Q: What does r2SCAN+rVV10 give for a free-standing rhombohedral (R3) HfO2(111) slab with 8 cation layers (orientation given for a 5.1 × 5.1 × 5.1 Å bulk cell, uncapped, face labels follow the film's initial, as-cut polarization) (remark: not checked against measurements; the film left that phase as it relaxed, and what it became depends on the search)?
A: The interlayer spacing between cation layers 7 and 8 (numbered from the positively polarized surface) is 2.974 Å.

Q: What does r2SCAN+rVV10 give for a polar o-phase (Pca21) ZrO2 (011) film with 8 layers of metal ions and vacuum on both sides (polar direction [001], 1×2 periodicity, OH⁻/H⁺ adsorbed on the positive/negative surface, 3 of each ion per 76 Å² cell) (remark: not checked against measurements; it may have no barrier to the lower form; only metastable)?
A: The interlayer spacing between cation layers 7 and 8 (numbered from the positively polarized surface) is 1.679 Å.